DFT results

We ran r2SCAN+SOC on Mg2Zn2SeTe3 [P-4m2] (+0.75% [100]/[001] shear strain) and found that its energy relative to the unstrained cell is 0.116 meV/atom and its shear stress is 0.168 GPa.
We ran r²SCAN on Ti4S5 [I4/m] (remark: without LO-TO splitting) and found that its highest zone-center phonon is 394 cm-1.
We ran r²SCAN on CsRbCa2Sb2 [P4mm] and found that its lowest optical phonon at the zone centre (negative if imaginary) is 45.76 cm⁻¹, its mean lattice thermal conductivity at 300 K is 1.220 W/(m K), its lattice thermal conductivity across the c axis at 300 K is 1.508 W/(m K), its lattice thermal conductivity along the c axis at 300 K is 0.646 W/(m K) and its mean lattice thermal conductivity at 300 K with a single isotope of each element is 1.240 W/(m K).
We ran LDA on ZrPtGe [F-43m] (remark: without LO-TO splitting) and found that its highest zone-center phonon is 218 cm-1.
We ran LDA on TiCo3Ga4 [P4/mmm] and found that its density of states within about 0.2 eV of the Fermi level is 0.501 states/eV per atom.
We ran r²SCAN on ordered CdSe0.2Te0.8 [R3m] and found that its formation energy is -0.59 eV/atom.
When NaSbSe2 [R-3m] is calculated with PET-OMat-S+D3(BJ) (machine-learned potential), the mean lattice thermal conductivity at 300 K is 1.711 W/(m K), the lattice thermal conductivity across the c axis at 300 K is 1.952 W/(m K), the lattice thermal conductivity along the c axis at 300 K is 1.228 W/(m K) and the mean lattice thermal conductivity at 300 K with a single isotope of each element is 1.718 W/(m K).
We ran rVV10 on TaWSe3S [Pm] ((001) biaxial strain, ε = -1.5%) and found that its calculated band gap is 0.00 eV.
When InBiS2 [P2/c] is calculated with PET-OMat-S (machine-learned potential) (remark: without LO-TO splitting), the highest zone-center phonon is 323 cm-1.
When YHfAg [P21/m] is calculated with AM05, the density of states within about 0.4 eV of the Fermi level is 0.867 states/eV per atom.
When InAl3P2As2 [Amm2] is calculated with PBE0, the calculated smallest direct gap is 2.680 eV.
When Cd2ThS4 [Cmmm] is calculated with LDA (remark: doubtful: it includes the strain energy of another functional's geometry), the formation energy is -1.09 eV/atom.